First-principles data

## ZrPtSi2 (Pmn21), (100) slab, 6.1 Å thick
DFT (LDA) results
density of states within about 0.2 eV of the Fermi level: 0.502 states/eV per atom

## TiSTe (P3m1), freestanding sheet, 3 monolayers
DFT-PBE results
remark: doubtful
work function: 5.32 eV

## BaTiSO2 (P4/mmm)
DFT (r2SCAN) results
calculated band gap: 0.87 eV

## Sc2FeCoRh2 (C2/m)
MS2 results
magnetic moment: 0.63 μB/atom

## Rb2SnF6 (P-3), neutral F vacancy, 27-atom cell, from the pure elements
SevenNet-0 (machine-learned potential) results
formation energy: 3.94 eV

## Co3Ru (P63/mmc), (0001) slab, 4.0 Å thick
SevenNet-0 (machine-learned potential) results
surface energy: 1.78 J/m2

## GaAlP2 (P3m1), (11-20) surface, 5.7 Å film
HSE06+D3(BJ) results
electron affinity: 4.32 eV

## BaSe (I4/mmm), neutral V_Ba, 32-atom supercell at -0.75% (001) epitaxial strain
DFT (LDA) results
remark: doubtful
net spin moment of the cell: 0.114 μB
largest spin moment on one atom: 0.023 μB